Calculated properties

orthorhombic SrCuO$_2$(100) surface, 3.6 Å film / PBEsol / surface energy: 0.8 J/m2
Ag$_2$CdSiSe$_4$ (space group I$\bar{4}$2m), Sb$_{Cd}$, 1 in 4 / B3LYP / calculated gap between filled and empty levels: 0.000 eV
MgCd$_2$Te$_3$ (space group P2$_1$), neutral Vac$_{Cd}$ (site 1 of 2), 24-atom cell / HSE06 / calculated widest gap near the Fermi level: 1.581 eV / calculated gap between filled and empty levels: 0.000 eV / largest spin moment on one atom: 0.368 μB
SrYF$_5$ (space group C2/c), Br$_{F}$ (2-fold site), 1 in 20 / r2SCAN+D3(BJ)-ATM (remark: doubtful: it includes the strain energy of another functional's geometry) / substitution energy: 4.0 eV
europium oxyfluoride(0001) surface (space group R$\bar{3}$m), 6.4 Å film / r2SCAN / surface energy: 1.1 J/m2
Sc3Rh2 (space group P-3m1) / PBEsol (remark: without LO-TO splitting) / top optical phonon: 238 cm-1
TiAlBr5Cl (space group P1) / PBEsol+DMFT / largest lasting moment of a d shell in the paramagnet: 1.012 μB / largest instantaneous moment of a d shell: 1.445 μB
SbGaO$_3$ (space group Cm) / PBEsol / elastic Debye temperature: 367.6 K
RbNa$_2$Bi(100) surface (space group Pmmn), 10.9 Å film / HSE06 / calculated band gap: 0.5 eV
Ag$_4$Sn (space group I4/m) / r2SCAN / lattice constant a: 6.580 Å / lattice constant c: 4.268 Å / density: 9.890 g/cm³ / mean distance to the nearest neighbour: 2.907 Å / shortest distance between two atoms: 2.903 Å; vs lab value: Ag4Sn (Mg type (hP2), P63/mmc): density 10 g/cm³
Nb3TeCl7 (space group P-3m1), sheet, 2 layers / LDA / ionization energy: 5.5 eV
Pt$_2$PdSi$_4$ (space group R$\bar{3}$m), Ag$_{Pt}$, 1 in 8 / N12 / density of states within about 0.4 eV of the Fermi level: 0.331 states/eV per atom
Y4Ga2O (space group I4/mmm), (100) surface, 6.7 Å film / r2SCAN+D3(BJ) / surface energy: 1.3 J/m2
CdMn2Br6 (space group P-31m), sheet, 1 layer / HSE06 / net moment: 1.1 μB/atom
CeIrGa$_3$ (space group Fmm2) / rMS-RPBEl / calculated band gap: 0.0 eV
SrPtIn (space group Pnma), (010) surface, 6.8 Å film / TM / density of states within about 0.2 eV of the Fermi level: 0.520 states/eV per atom
FeCoPd$_2$P$_2$ (space group P$\bar{4}$m2), Ag$_{Pd}$, 1 in 8 / r2SCAN+SOC / density of states within about 0.4 eV of the Fermi level: 0.486 states/eV per atom
Rb8Na4BiAs3 (space group Imm2) / r2SCAN / calculated band gap: 0.4 eV
TaMn$_2$Co$_3$ (space group Cmmm) / PBEsol / net moment: 1.6 μB/atom
CmCl$_3$(10$\bar{1}$0) surface (space group P6$_3$/m), 19.1 Å film / HSE12 / calculated band gap: 5.8 eV
Pt$_2$Sn$_3$ (space group P6$_3$/mmc), Sc$_{Sn}$ (10-fold site), 4.17% Sc / PBEsol / density of states within about 0.4 eV of the Fermi level: 0.331 states/eV per atom
monoclinic BeAg2SnTe2S2 (space group #5) / PBEsol / energy of formation: -0.3 eV/atom
Fe$_2$Co$_3$Pt$_2$ (space group C2/m) / PET-OMat-S (machine-learned potential) / shear modulus (Hill average): 129.2 GPa / Young's modulus (Hill average): 293.2 GPa / Poisson's ratio (Hill average): 0.134 / longitudinal speed of sound in a polycrystal: 4.734 km/s / transverse speed of sound in a polycrystal: 3.077 km/s / elastic Debye temperature: 441.4 K
Sr2SiO4 (space group Fddd), (010) surface, 12.7 Å film / PBEsol / electron affinity: 2.3 eV
La$_2$ScRh$_4$P$_3$ (space group P$\bar{4}$m2), As$_{P}$ (8-fold site), 1 in 12 / GAM (remark: doubtful: it includes the strain energy of another functional's geometry) / substitution energy: -0.1 eV
Hf$_2$ZrS$_3$Se$_3$ (space group R3), Bi$_{Zr}$, 1 in 4 / rev-vdW-DF2 / calculated widest gap near the Fermi level: 0.924 eV / calculated gap between filled and empty levels: 0.000 eV
Ca$_2$MgS$_3$ (space group P$\bar{3}$m1) / HISS / calculated smallest direct gap: 4.960 eV / hole mass (harmonic mean over directions): 0.538 m_e
Pt$_3$Ge$_2$Si$_2$ (space group C2/m) / HSE06 / density of states within about 0.2 eV of the Fermi level: 0.225 states/eV per atom
Y$_2$Rh$_3$Au (space group R$\bar{3}$m), Cd$_{Au}$, 1 in 4 / PBEsol / density of states within about 0.4 eV of the Fermi level: 0.788 states/eV per atom
CrB-type LaGa(100) surface, 6.7 Å film / r2SCAN / work function: 3.2 eV
Rh$_4$Pd(001) surface (space group Immm), 20.2 Å film / vdW-DF3-opt1 / density of states within about 0.2 eV of the Fermi level: 1.725 states/eV per atom
Ti$_4$AlGeN$_2$(11$\bar{2}$0) surface (space group P$\bar{6}$m2), 6.0 Å film / HSE06 / calculated band gap: 0.0 eV